First-principles data

Ag at the bcc Mo Σ3(110) twist grain boundary, 1 solute atom per 0.84 nm²
functional: r²SCAN
remark: this method missed its lab check
segregation energy at the preferred site with respect to the substitutional position in bulk Mo (negative = exothermic): -0.33 eV